DFT results

crystal; case; functional; remark; result
SiO2/Si0.75Ge0.25(001) system with the in-plane lattice parameter fixed to that of Si; "Ge atom (bonded to 3 Si at 2.39 to 2.47 Å; 2.0 Å from the defect's centre; 6.6 Å into the Si0.75Ge0.25 from the interface) at a Ge vacancy (charge -1; spin moment 1 μB; 7.7 Å into the Si0.75Ge0.25 from the interface) in a stack"; r2SCAN ΔSCF on HSE06 geometries; "atoms' shifts narrowly missed their lab check; one small model of the interface; the alloy is an ordered stand-in; the mean of any spin-split line"; Ge 2p chemical shift relative to the same atom in the absence of the defect -0.79 eV
fully strained Si0.5Ge0.5 on Si(001); "Ge atom (bonded to 1 Si at 2.41 Å and 2 Ge at 2.46 to 2.53 Å; 2.0 Å from the defect's centre; 4.8 Å into the Si0.5Ge0.5 from the interface) at a Ge vacancy (charge -1; spin moment 1 μB; 3.5 Å into the Si0.5Ge0.5 from the interface) in a stack"; PBEsol ΔSCF on HSE06 geometries; "atoms' shifts narrowly missed their lab check; one small model of the interface; the mean of any spin-split line"; ΔEB(Ge 2p) with respect to the mean EB inside the Si0.5Ge0.5 without the defect -0.69 eV
Ge(001)–GeO2 interface; "Ge atom (bonded to 4 Ge at 2.45 to 2.78 Å; 4.4 Å from the defect's centre; 5.2 Å into the Ge from the interface) at interstitial H (charge -1; 7.8 Å into the Ge from the interface) in a stack"; PBEsol ΔSCF on HSE06 geometries; "atoms' shifts narrowly missed their lab check; one small model of the interface"; "Ge 2p XPS chemical shift from the mean binding energy inside the defect-free germanium -0.67 eV; ΔE_init(Ge 2p) relative to the mean binding energy inside the defect-free Ge -0.63 eV; Ge 2p BE shift due to core-hole screening, relative to the mean line inside the Ge in the absence of the defect -0.04 eV"
Ge (germanium); V_Ge–S_Ge center, at the measured lattice, charge 0, atom: Ge with 3 Ge at 2.49 to 2.50 Å, 2.0 Å from the defect; r2SCAN ΔSCF; "such values missed their lab check; the ground state's spin is unsure; one k-point can split like atoms by about 0.3 eV"; "Ge 2p core-electron binding energy shift (ΔCEBE) relative to the pristine lattice -0.80 eV; initial-state Ge 2p binding-energy shift with respect to the pristine crystal -0.79 eV; final-state contribution to the Ge 2p core-level shift relative to the perfect crystal -0.01 eV"